First-principles data

* AgCd2AlS4 [Pmn21], (110) surface: DD-RSH-CAM, as a correction to r2SCAN DD-RSH-CAM ionization potential of the most stable surface 7.21 eV, E$_{vac}$ − E$_{CBM}$ (DD-RSH-CAM) 3.91 eV
* Mg4HgS5 [Cmc21], (100) surface: DD-RSH-CAM, as a correction to r2SCAN DD-RSH-CAM ionization potential of the most stable surface 7.53 eV, E$_{vac}$ − E$_{CBM}$ (DD-RSH-CAM) 3.30 eV
* anti-K2NiF4-type Ba$_{4}$Bi$_{2}$O, (001) surface plane: DD-RSH-CAM, as a correction to r2SCAN (remark: the crystal distorts in a learned potential) DD-RSH-CAM ionization potential of the most stable surface 3.71 eV, E$_{vac}$ − E$_{CBM}$ (DD-RSH-CAM) 2.59 eV